Task: estimate the RPBE ΔSCF on r2SCAN+rVV10 geometries result for a surface Ni atom (bonded to 4 Si, and to N of the adsorbate; 0.3 Å above the adsorbate-free surface's top heavy atom) beside intact adsorbed N2 on bare NiSi(010), in the setting Pnma, whose b is the shortest axis (coverage 0.89 per nm²) (remark: its lab check passed, but had no case like this; the thin slab distorts; the surface is metastable, as it has a lower form).
Answer: nickel 2p3/2 core-electron binding energy shift (ΔCEBE) from the same level in the substrate -0.49 eV